Calculated properties

single gas-phase pair of neutral Ca and V atoms, lowest state found, E(AB) − E(A) − E(B) by scalar-relativistic Hartree-Fock (remark: not checked against measurements) → interaction energy (1.1 Å apart) 55.87 eV, interaction energy (1.2 Å apart) 38.52 eV, interaction energy (1.3 Å apart) 26.91 eV, interaction energy (1.4 Å apart) 19.04 eV, interaction energy (1.5 Å apart) 13.69 eV, interaction energy (1.6 Å apart) 10.08 eV
single gas-phase pair of neutral Ga and Nb atoms, lowest state found, E(AB) − E(A) − E(B) by scalar-relativistic Hartree-Fock (remark: not checked against measurements) → interaction energy (1.3 Å apart) 42.95 eV, interaction energy (1.4 Å apart) 29.32 eV, interaction energy (1.5 Å apart) 20.23 eV, interaction energy (1.6 Å apart) 13.87 eV, interaction energy (1.8 Å apart) 6.085 eV, interaction energy (2 Å apart) 2.255 eV
single gas-phase pair of neutral V and Ta atoms, lowest state found, E(AB) − E(A) − E(B) by scalar-relativistic r2SCAN (remark: not checked against measurements; r2SCAN's free V atom has a configuration that isn't the lowest in CCSD(T); lacks spin-orbit coupling, which matters here) → interaction energy (1 Å apart) 120.6 eV, interaction energy (1.1 Å apart) 70.62 eV, interaction energy (1.2 Å apart) 40.61 eV, interaction energy (1.3 Å apart) 22.34 eV, interaction energy (1.4 Å apart) 11.43 eV, interaction energy (1.5 Å apart) 4.699 eV
single gas-phase pair of neutral Mg and Rb atoms, lowest state found, E(AB) − E(A) − E(B) by scalar-relativistic MP2 (remark: not checked against measurements) → interaction energy (1.3 Å apart) 34.80 eV, interaction energy (1.4 Å apart) 25.07 eV, interaction energy (1.5 Å apart) 18.25 eV, interaction energy (1.6 Å apart) 13.52 eV, interaction energy (1.8 Å apart) 7.902 eV, interaction energy (2 Å apart) 5.022 eV
isolated neutral Co–Co atom pair, lowest state found, E(AB) − E(A) − E(B) by scalar-relativistic Hartree-Fock (remark: not checked against measurements) → interaction energy (0.6 Å apart) 590.7 eV, interaction energy (0.7 Å apart) 325.9 eV, interaction energy (0.8 Å apart) 190.7 eV, interaction energy (0.9 Å apart) 116.1 eV, interaction energy (1 Å apart) 73.63 eV, interaction energy (1.1 Å apart) 48.12 eV
single gas-phase pair of neutral Ca and Co atoms, lowest state found, E(AB) − E(A) − E(B) by scalar-relativistic CCSD(T) (remark: not checked against measurements) → interaction energy (1.1 Å apart) 36.43 eV, interaction energy (1.2 Å apart) 21.82 eV, interaction energy (1.3 Å apart) 12.80 eV, interaction energy (1.4 Å apart) 7.537 eV
single gas-phase pair of neutral In and Pt atoms, lowest state found, E(AB) − E(A) − E(B) by scalar-relativistic MP2 (remark: not checked against measurements) → interaction energy (0.9 Å apart) 481.6 eV, interaction energy (1 Å apart) 305.2 eV
single gas-phase pair of neutral He and Cl atoms, lowest state found, E(AB) − E(A) − E(B) by scalar-relativistic r2SCAN (remark: not checked against measurements) → interaction energy (1.2 Å apart) 6.014 eV, interaction energy (1.3 Å apart) 4.270 eV, interaction energy (1.4 Å apart) 3.020 eV, interaction energy (1.5 Å apart) 2.127 eV, interaction energy (1.6 Å apart) 1.492 eV, interaction energy (1.8 Å apart) 0.723 eV